r²SCAN+D4 run on SiSe2 (silicon(IV) selenide) (No. 164) finished: spectral reflectance at 589 nm = 30.10 %, optical constant n at 589 nm = 3.398, Im(ñ) at 589 nm = 0.320, optical constant n at 193 nm = 2.448, Im(ñ) at 193 nm = 2.702